According to optPBE-vdW, WMoIrCo [Pmmm] (+2.4% biaxial strain in the (001) plane) (remark: without LO-TO splitting) has a maximum zone-center phonon frequency (no LO-TO splitting) of 192 cm⁻¹. According to r2SCAN, ZnCd3Te4 [Pmm2] has a heat of formation of -0.56 eV atom⁻¹. According to HSE06, rhombohedral vanadium sesquioxide (remark: doubtful) has a calculated band gap of 1.10 eV. In experiments on V2O3 (phase not stated), the band gap is 0.66 eV (low-temperature insulating phase). At the PBEsol level, LaZnAl [Imm2] (+2% biaxial strain in the (001) plane) shows a wavenumber of the lowest-lying optical phonon at the Brillouin zone centre (negative if imaginary) of 73.24 cm⁻¹. According to HSE06, Cd4HgSeTe4 [I-4m2] has a wavenumber of the lowest-lying optical phonon at the Brillouin zone centre (negative if imaginary) of 24.70 cm⁻¹. At the HISS level, TiIn3 [I4/mmm] shows a wavenumber of the lowest-lying optical phonon at the Brillouin zone centre (negative if imaginary) of 81.57 cm⁻¹. According to HSE06+D3(BJ), ordered VSe0.25S1.75 [R3m] has a mean atomic volume of 17.4 Å^3/atom. At the MS0 level, Rb3KNa4S4 [I4mm] shows a heat of formation of -1.22 eV atom⁻¹.